DFT results

[transition-state theory on r2SCAN+rVV10] clean (0001) facet of Ru, reaction Hf(NMe2)4 → C8H23HfN4* + H* (by C-H scission; Hf(NMe2)4 = tetrakis(dimethylamido)hafnium) at a full inhibitor layer of trimethylamine (bound by NMe3 → C3H8N* + ½ H2; 3.2 per nm²), supercell area 1.57 nm², p_gas = 10 Pa (remark: not checked against measurements; with estimated vibrations): Arrhenius activation energy at 250 °C, relative to the adsorbed state = 1.09 eV, log10 of the prefactor of the reaction from the adsorbed state in s⁻¹ at 250 °C = 8.6, log10 of the surface reaction rate constant relative to the adsorbed state, k in s⁻¹, T = 250 °C = -1.8, log10 kr (reverse reaction, kr in s⁻¹) at 250 °C = 6.7, log10 of the fraction of impinging molecules that react at 250 °C = -14.1
[transition-state theory on ωB97M-V//r2SCAN+rVV10] non-crystalline SiO2 with 4.1 surface OH groups per square nanometer, reaction O-H* + Ru(tmm)(CO)3 → O-Ru(CO)3(tmm·H)* (Ru(tmm)(CO)3 = tricarbonyl(trimethylenemethane)ruthenium) at a full inhibitor layer of 1,3-dimethylimidazol-2-ylidene (bound by IMe + H* → C5H9N2*; 0.7 per nm²), supercell area 1.45 nm², p_gas = 10 Pa (remark: not checked against measurements; one patch of a glass that a learned potential made; the slab has a lower form; with estimated vibrations): Arrhenius activation energy at 250 °C, relative to the adsorbed state = 1.37 eV, log10 of the surface reaction rate constant relative to the adsorbed state, k in s⁻¹, T = 250 °C = -1.2, log10 kr (reverse reaction, kr in s⁻¹) at 250 °C = 0.7, log10 of the forward rate per site in s⁻¹ at 250 °C, ignoring the reverse reaction = -8.5
[transition-state theory on rev-vdW-DF2//r2SCAN+rVV10] bare Cu(111), reaction RuO4 → RuO3* + O* at a full inhibitor layer of (dimethylamino)dimethyl(octyl)silane (bound by SiMe2(nOct)(NMe2) → SiC12H28N* + ½ H2; 1.3 per nm²), 1.48 nm² cell, gas at 10 Pa (remark: not checked against measurements; with estimated vibrations): Arrhenius activation energy at 250 °C, relative to the adsorbed state = 0.90 eV, log10 of the surface reaction rate constant relative to the adsorbed state, k in s⁻¹, T = 250 °C = 4.5, log10 kr (reverse reaction, kr in s⁻¹) at 250 °C = 12.0, log10 of the forward rate per site in s⁻¹ at 250 °C, ignoring the reverse reaction = 4.0
[transition-state theory on rev-vdW-DF2//r2SCAN+rVV10] amorphous HfO2 with 6.7 OH per nm², reaction O-H* + MoO2Cl2 → O-MoO2Cl* + HCl at a full inhibitor layer of acetylacetone (enol) (bound by Hacac + OH* → C5H7O2* + H2O; 3.3 per nm²), 1.19 nm² cell, gas at 10 Pa (remark: not checked against measurements; from a constrained structure, not a true saddle; one patch of a glass that a learned potential made; with estimated vibrations): Arrhenius activation energy at 400 °C, relative to the adsorbed state = 0.94 eV, log10 of the surface reaction rate constant relative to the adsorbed state, k in s⁻¹, T = 400 °C = 4.7, log10 kr (reverse reaction, kr in s⁻¹) at 400 °C = 9.1, log10 of the fraction of impinging molecules that react at 400 °C = -8.6
[transition-state theory on rev-vdW-DF2//r2SCAN+rVV10] clean (110) facet of W, reaction HfCp(NMe2)3 → C11H22HfN3* + H* (by C-H scission; HfCp(NMe2)3 = (cyclopentadienyl)tris(dimethylamido)hafnium) at a full inhibitor layer of pyridine (bound by pyridine → C5H4N* + ½ H2; 4.7 per nm²), less one molecule per cell,, supercell area 1.48 nm², p_gas = 10 Pa (remark: not checked against measurements; the inhibitors move aside, over an unknown barrier; with estimated vibrations): Arrhenius activation energy at 250 °C, relative to the adsorbed state = 1.25 eV, log10 of the surface reaction rate constant relative to the adsorbed state, k in s⁻¹, T = 250 °C = -3.8, log10 of the fraction of impinging molecules that react at 250 °C = -14.8
[transition-state theory on r2SCAN+rVV10] amorphous Si3N4 with 4.3 NH2 and 4.3 NH per 100 Å² of surface, reaction N-H* + SiMe2(NMe2)2 → N-SiMe2(NMe2)* + HNMe2 (SiMe2(NMe2)2 = bis(dimethylamino)dimethylsilane), supercell area 1.16 nm², p_gas = 10 Pa (remark: this method missed its lab check on sticking probabilities; its edge-sharing tetrahedra may be unusually reactive; one patch of a glass that a learned potential made; the slab has a lower form): Arrhenius activation energy at 250 °C, relative to the adsorbed state = 1.42 eV, log10 of the prefactor of the reaction from the adsorbed state in s⁻¹ at 250 °C = 11.3, log10 of the surface reaction rate constant relative to the adsorbed state, k in s⁻¹, T = 250 °C = -2.4, log10 kr (reverse reaction, kr in s⁻¹) at 250 °C = -4.0, log10 of the fraction of impinging molecules that react at 250 °C = -14.4
[transition-state theory on r2SCAN+rVV10] bare TiN(100), reaction [C4H9O3P]H* + Ru(EtCp)(dmpd) → [C4H9O3P]Ru(EtCp)* + Hdmpd (Ru(EtCp)(dmpd) = (2,4-dimethylpentadienyl)(ethylcyclopentadienyl)ruthenium) at a full inhibitor layer of butylphosphonic acid (bound by BuPO3H2 → PC4H10O3* + ½ H2; 5.6 per nm²), 1.78 nm² cell, gas at 10 Pa (remark: not checked against measurements; from a constrained structure, not a true saddle; its electronic state is in doubt; with estimated vibrations): Arrhenius activation energy at 250 °C, relative to the adsorbed state = 8.65 eV, log10 of the prefactor of the reaction from the adsorbed state in s⁻¹ at 250 °C = 13.6, log10 of the surface reaction rate constant relative to the adsorbed state, k in s⁻¹, T = 250 °C = -69.8
[transition-state theory on rev-vdW-DF2//r2SCAN+rVV10] clean (110) facet of Mo, reaction MoO2Cl2 → MoO2Cl* + Cl* at a full inhibitor layer of C6H6 (bound by C6H6 → C6H5* + ½ H2; 2.6 per nm²), supercell area 1.54 nm², p_gas = 10 Pa (remark: not checked against measurements; from a constrained structure, not a true saddle; the inhibitors move aside, over an unknown barrier; the rate leaves out the wait in a deeper state, so may be far too fast; the top may be a constrained point on the way into the layer; with estimated vibrations): Arrhenius activation energy at 400 °C, relative to the adsorbed state = 0.73 eV, log10 of the surface reaction rate constant relative to the adsorbed state, k in s⁻¹, T = 400 °C = 8.1, log10 kr (reverse reaction, kr in s⁻¹) at 400 °C = -1.3, log10 of the fraction of impinging molecules that react at 400 °C = -0.9
[transition-state theory on optB88-vdW//r2SCAN+rVV10] non-crystalline Al2O3 with 7.2 surface OH groups per square nanometer, reaction [C2H5O]* + Mo(NtBu)2(NMe2)2 → NMe2* + [C2H5O]Mo(NtBu)2(NMe2) (Mo(NtBu)2(NMe2)2 = bis(tert-butylimido)bis(dimethylamido)molybdenum) at a full inhibitor layer of ethanol (bound by EtOH + OH* → C2H5O* + H2O; 5.4 per nm²), supercell area 1.11 nm², p_gas = 10 Pa (remark: not checked against measurements; crowded by its periodic images; from a constrained structure, not a true saddle; one patch of a glass that a learned potential made; the constraint may raise the top; the products lie above the transition state; the slab has a lower form; with estimated vibrations): Arrhenius activation energy at 250 °C, relative to the adsorbed state = 1.90 eV, log10 of the surface reaction rate constant relative to the adsorbed state, k in s⁻¹, T = 250 °C = -8.1
[transition-state theory on rev-vdW-DF2//r2SCAN+rVV10] Cu2O(100) surface bearing 5.6 bridging OH groups per nm², representing the native oxide of copper, reaction O-H* + Mo(cht)(CO)3 → O-Mo(CO)3(cht·H)* (Mo(cht)(CO)3 = tricarbonyl(cycloheptatriene)molybdenum), supercell area 1.43 nm², p_gas = 10 Pa (remark: this method missed its lab check on sticking probabilities; a higher saddle may lie on the way; with estimated vibrations): Arrhenius activation energy at 250 °C, relative to the adsorbed state = 0.70 eV, log10 of the surface reaction rate constant relative to the adsorbed state, k in s⁻¹, T = 250 °C = 5.0, log10 kr (reverse reaction, kr in s⁻¹) at 250 °C = 9.3, log10 of the forward rate per site in s⁻¹ at 250 °C, ignoring the reverse reaction = -2.5
[transition-state theory on HSE06-D3(BJ)//r2SCAN+rVV10] Si0.5Ge0.5(100)-(2×1) with the dangling bond of each dimer atom saturated by one H, reaction Ge-H* + PCl3 → Ge-Cl* + PHCl2, supercell area 1.22 nm², p_gas = 10 Pa (remark: r2SCAN+rVV10 missed its lab check on sticking probabilities; a lower path may exist; one random arrangement of the alloy): Arrhenius activation energy at 250 °C, relative to the adsorbed state = 1.28 eV, log10 of the surface reaction rate constant relative to the adsorbed state, k in s⁻¹, T = 250 °C = -0.3, log10 kr (reverse reaction, kr in s⁻¹) at 250 °C = -4.0, log10 of the fraction of impinging molecules that react at 250 °C = -12.5
[transition-state theory on HSE06-D3(BJ)//r2SCAN+rVV10] amorphous WO3 with 4.1 OH per nm² (a model of tungsten's native oxide), reaction [C4H12NSi]H* + Hf(NMe2)4 → [C4H12NSi]Hf(NMe2)3* + HNMe2 (Hf(NMe2)4 = tetrakis(dimethylamido)hafnium) at a full inhibitor layer of bis(dimethylamino)dimethylsilane (bound by SiMe2(NMe2)2 + 2 H* → SiC4H13N* + C2H7N; 2.0 per nm²), less one molecule per cell,, 1.46 nm² cell, gas at 10 Pa (remark: not checked against measurements; one patch of a glass that a learned potential made; with estimated vibrations): Arrhenius activation energy at 250 °C, relative to the adsorbed state = 0.85 eV, log10 of the surface reaction rate constant relative to the adsorbed state, k in s⁻¹, T = 250 °C = 3.0, log10 kr (reverse reaction, kr in s⁻¹) at 250 °C = 5.8, Arrhenius activation energy for product desorption into the gas phase at 250 °C = 0.54 eV, log10 of the rate coefficient for desorption of the gaseous product in s⁻¹ at 250 °C = 10.3, log10 of the fraction of impinging molecules that react at 250 °C = -7.9
[transition-state theory on ωB97M-V//r2SCAN+rVV10] hydroxylated monoclinic ZrO2 (-111) surface with a bridging OH density of 4.5 nm⁻², reaction Ru(dmbd)(CO)3 → Ru(dmbd)(CO)2* + CO (Ru(dmbd)(CO)3 = tricarbonyl(2,3-dimethylbutadiene)ruthenium), supercell area 1.33 nm², p_gas = 10 Pa (remark: r2SCAN+rVV10 missed its lab check on sticking probabilities): Arrhenius activation energy at 250 °C, relative to the adsorbed state = 1.46 eV, log10 of the surface reaction rate constant relative to the adsorbed state, k in s⁻¹, T = 250 °C = -2.1, log10 kr (reverse reaction, kr in s⁻¹) at 250 °C = 9.4, log10 of the fraction of impinging molecules that react at 250 °C = -11.2
[transition-state theory on HSE06-D3(BJ)//r2SCAN+rVV10] amorphous Ta2O5 with 4.7 OH per nm², reaction O-H* + Hf(NMe2)4 → O-Hf(NMe2)3* + HNMe2 (Hf(NMe2)4 = tetrakis(dimethylamido)hafnium) at a full inhibitor layer of (dimethylamino)trimethylsilane (bound by SiMe3(NMe2) + H* → SiC3H9* + C2H7N; 3.9 per nm²), less one molecule per cell,, 1.27 nm² cell, gas at 10 Pa (remark: not checked against measurements; an unconfirmed saddle; one patch of a glass that a learned potential made; the slab has a lower form; with estimated vibrations): Arrhenius activation energy at 250 °C, relative to the adsorbed state = 0.43 eV, log10 of the surface reaction rate constant relative to the adsorbed state, k in s⁻¹, T = 250 °C = 5.6, log10 kr (reverse reaction, kr in s⁻¹) at 250 °C = 11.1, log10 of the fraction of impinging molecules that react at 250 °C = -7.9
[transition-state theory on rev-vdW-DF2//r2SCAN+rVV10] bare TiSi2(001) in the C54 phase, reaction Ru(tmm)(CO)3 → Ru(tmm)(CO)2* + CO* (Ru(tmm)(CO)3 = tricarbonyl(trimethylenemethane)ruthenium) at a full inhibitor layer of pyridine (bound by pyridine → C5H4N* + H*; 3.8 per nm²), supercell area 1.57 nm², p_gas = 10 Pa (remark: not checked against measurements; from a constrained structure, not a true saddle; the slab has a lower form; the top may be a constrained point on the way into the layer; with estimated vibrations): Arrhenius activation energy at 250 °C, relative to the adsorbed state = 2.48 eV, log10 of the surface reaction rate constant relative to the adsorbed state, k in s⁻¹, T = 250 °C = -12.4, log10 kr (reverse reaction, kr in s⁻¹) at 250 °C = -7.8, log10 of the fraction of impinging molecules that react at 250 °C = -25.5
[transition-state theory on r2SCAN+rVV10] Si(110), with one H on each top Si atom, reaction aniline → NHPh* + H* (by N-H scission, opening one of the surface's Si-Si bonds), 1.25 nm² cell, gas at 10 Pa (remark: this method missed its lab check on sticking probabilities): Arrhenius activation energy at 250 °C, relative to the adsorbed state = 1.46 eV, log10 of the prefactor of the reaction from the adsorbed state in s⁻¹ at 250 °C = 11.5, log10 of the surface reaction rate constant relative to the adsorbed state, k in s⁻¹, T = 250 °C = -2.6, log10 kr (reverse reaction, kr in s⁻¹) at 250 °C = 1.4, log10 of the forward rate per site in s⁻¹ at 250 °C, ignoring the reverse reaction = -11.1